We ran PET-OMat-S (machine-learned potential) on Zr2IrRh3 in R-3m and found that its shear modulus (Hill average) is 92.28 GPa, its Young's modulus (Hill average) is 240.8 GPa, its elastic constant C11 is 336.0 GPa, its elastic constant C12 is 145.0 GPa, its elastic constant C13 is 132.0 GPa and its elastic constant C33 is 362.9 GPa.

When Cu2Ti4W2Ta in No. 12 is calculated with EAM (force field) (remark: doubtful: it relaxed to a cell whose proportions differ from the given one's by over 8%), the shear modulus (Hill average) is 51.23 GPa, the Young's modulus (Hill average) is 137.4 GPa, the Poisson's ratio (Hill average) is 0.342, the longitudinal speed of sound in a polycrystal is 4.665 km/s, the transverse speed of sound in a polycrystal is 2.289 km/s and the elastic Debye temperature is 301.4 K.

When La2TiZnAs2O2 in P-4m2 is calculated with SevenNet-l3i5 (machine-learned potential), the shear modulus (Hill average) is 29.73 GPa, the Young's modulus (Hill average) is 77.55 GPa, the elastic constant C11 is 118.6 GPa, the elastic constant C12 is 52.01 GPa, the elastic constant C13 is 45.13 GPa and the elastic constant C33 is 84.03 GPa.

When IrV7 in No. 229 is calculated with PET-OMAD-S (machine-learned potential), the shear modulus (Hill average) is 61.77 GPa, the Young's modulus (Hill average) is 168.3 GPa, the elastic constant C11 is 326.4 GPa, the elastic constant C12 is 142.7 GPa, the elastic constant C44 is 47.12 GPa and the Poisson's ratio (Hill average) is 0.362.

When Ta2Ga in I4/mmm (on the lattice of Ta2Cd) is calculated with PET-OMat-S (machine-learned potential), the shear modulus (Hill average) is 56.53 GPa, the Young's modulus (Hill average) is 144.2 GPa, the elastic constant C11 is 170.5 GPa, the elastic constant C12 is 123.6 GPa, the elastic constant C13 is 49.70 GPa and the elastic constant C33 is 185.9 GPa.

When WO2 in No. 160 is calculated with r²SCAN+D3(BJ), the shear modulus (Hill average) is 68.18 GPa, the Young's modulus (Hill average) is 171.4 GPa, the elastic constant C11 is 565.2 GPa, the elastic constant C12 is 190.8 GPa and the elastic constant C13 is 13.45 GPa.

We ran MACE-MPA-0 (machine-learned potential) on Co2VTa in No. 11 and found that its shear modulus (Hill average) is 45.34 GPa, its Young's modulus (Hill average) is 126.5 GPa, its Poisson's ratio (Hill average) is 0.395, its longitudinal speed of sound in a polycrystal is 4.857 km/s, its transverse speed of sound in a polycrystal is 2.020 km/s and its elastic Debye temperature is 288.9 K.

When Mn4N in Pm-3m is calculated with r2SCAN meta-GGA (remark: doubtful), the shear modulus (Hill average) is 53.14 GPa, the Young's modulus (Hill average) is 138.2 GPa, the elastic constant C11 is 168.2 GPa, the elastic constant C12 is 89.32 GPa, the elastic constant C44 is 64.87 GPa and the Poisson's ratio (Hill average) is 0.301.

We ran MACE-MPA-0 (machine-learned potential) on Sr2CaMgCl8 in Cmmm and found that its shear modulus (Hill average) is 11.47 GPa, its Young's modulus (Hill average) is 30.51 GPa, its Poisson's ratio (Hill average) is 0.330, its longitudinal speed of sound in a polycrystal is 4.318 km/s, its transverse speed of sound in a polycrystal is 2.177 km/s and its elastic Debye temperature is 234.1 K.

When Al2NiS4 in No. 12 is calculated with r2SCAN meta-GGA, the shear modulus (Hill average) is 42.93 GPa, the Young's modulus (Hill average) is 110.6 GPa, the largest spin moment on one atom is 1.408 μB, the Poisson's ratio (Hill average) is 0.288, the longitudinal speed of sound in a polycrystal is 6.479 km/s and the transverse speed of sound in a polycrystal is 3.534 km/s.

When Rh3HfB in No. 221 (with the lattice vectors of LaRh3B) is calculated with DFT (PBEsol), the shear modulus (Hill average) is 77.02 GPa, the Young's modulus (Hill average) is 196.5 GPa, the elastic constant C11 is 283.4 GPa, the elastic constant C12 is 77.32 GPa, the elastic constant C44 is 63.29 GPa and the Poisson's ratio (Hill average) is 0.276.

We ran PET-OMat-S (machine-learned potential) on CaZnBiSb in I4/mmm and found that its shear modulus (Hill average) is 16.74 GPa, its Young's modulus (Hill average) is 44.26 GPa, its elastic constant C11 is 69.19 GPa, its elastic constant C12 is 37.93 GPa, its elastic constant C13 is 30.71 GPa and its elastic constant C33 is 46.55 GPa.

When In2Ga2PSb3 in P-4m2 is calculated with PET-OMat-S (machine-learned potential), the shear modulus (Hill average) is 25.33 GPa, the Young's modulus (Hill average) is 63.96 GPa, the elastic constant C11 is 85.22 GPa, the elastic constant C12 is 17.29 GPa, the elastic constant C13 is 33.10 GPa and the elastic constant C33 is 66.98 GPa.

When SnIrTiLi in No. 216 is calculated with PET-OMat-S (machine-learned potential), the shear modulus (Hill average) is 61.97 GPa, the Young's modulus (Hill average) is 162.2 GPa, the elastic constant C11 is 192.7 GPa, the elastic constant C12 is 116.0 GPa, the elastic constant C44 is 85.49 GPa and the Poisson's ratio (Hill average) is 0.309.

When Al8Cu3IrRu4 in No. 38 is calculated with PET-OMat-S (machine-learned potential), the shear modulus (Hill average) is 87.09 GPa, the Young's modulus (Hill average) is 222.0 GPa, the Poisson's ratio (Hill average) is 0.275, the longitudinal speed of sound in a polycrystal is 6.029 km/s, the transverse speed of sound in a polycrystal is 3.360 km/s and the elastic Debye temperature is 467.8 K.

When Al2CoSr in No. 63 is calculated with MACE-MPA-0 (machine-learned potential), the shear modulus (Hill average) is 37.06 GPa, the Young's modulus (Hill average) is 91.17 GPa, the Poisson's ratio (Hill average) is 0.230, the longitudinal speed of sound in a polycrystal is 5.130 km/s, the transverse speed of sound in a polycrystal is 3.037 km/s and the elastic Debye temperature is 364.7 K.

We ran SevenNet-l3i5 (machine-learned potential) on Ni3FeY4 in No. 139 and found that its shear modulus (Hill average) is 15.94 GPa, its Young's modulus (Hill average) is 44.76 GPa, its elastic constant C11 is 96.59 GPa, its elastic constant C12 is 78.73 GPa, its elastic constant C13 is 55.63 GPa and its elastic constant C33 is 124.7 GPa.

When CuAgNi6 in No. 12 is calculated with EAM (force field), the shear modulus (Hill average) is 50.41 GPa, the Young's modulus (Hill average) is 133.8 GPa, the Poisson's ratio (Hill average) is 0.327, the longitudinal speed of sound in a polycrystal is 4.645 km/s, the transverse speed of sound in a polycrystal is 2.357 km/s and the elastic Debye temperature is 343.7 K.

When MgCuCl3 in R-3 is calculated with PET-OMAD-S (machine-learned potential), the shear modulus (Hill average) is 6.97 GPa, the Young's modulus (Hill average) is 18.31 GPa, the elastic constant C11 is 66.39 GPa, the elastic constant C12 is 29.56 GPa, the elastic constant C13 is 4.40 GPa and the elastic constant C33 is 9.05 GPa.

When AlCu3Ag4 in No. 139 (with the lattice vectors of Pt4Cu3Al) is calculated with PET-OMAD-S (machine-learned potential), the shear modulus (Hill average) is 40.03 GPa, the Young's modulus (Hill average) is 112.0 GPa, the elastic constant C11 is 238.2 GPa, the elastic constant C12 is 134.4 GPa, the elastic constant C13 is 179.6 GPa and the elastic constant C33 is 188.7 GPa.

We ran DFT (PBEsol) on BeHg3S2Se2 in No. 35 and found that its shear modulus (Hill average) is 20.56 GPa, its Young's modulus (Hill average) is 55.46 GPa, its Poisson's ratio (Hill average) is 0.349, its longitudinal speed of sound in a polycrystal is 3.483 km/s, its transverse speed of sound in a polycrystal is 1.678 km/s and its elastic Debye temperature is 195.6 K.

When Li2BaCrO4 in I-42m (on the lattice of Li2SrCrO4) is calculated with DFT (PBEsol), the shear modulus (Hill average) is 29.27 GPa, the Young's modulus (Hill average) is 81.63 GPa, the elastic constant C11 is 190.0 GPa, the elastic constant C12 is 98.62 GPa, the elastic constant C13 is 95.87 GPa and the elastic constant C33 is 197.4 GPa.

When CmO2 in No. 225 is calculated with r2SCAN meta-GGA, the shear modulus (Hill average) is 57.05 GPa, the Young's modulus (Hill average) is 154.4 GPa, the elastic constant C11 is 314.0 GPa, the elastic constant C12 is 105.9 GPa, the elastic constant C44 is 37.26 GPa and the largest spin moment on one atom is 5.960 μB.

When C8H7BrS2 in No. 2 is calculated with rVV10, the shear modulus (Hill average) is 6.00 GPa, the Young's modulus (Hill average) is 15.64 GPa and the Poisson's ratio (Hill average) is 0.302.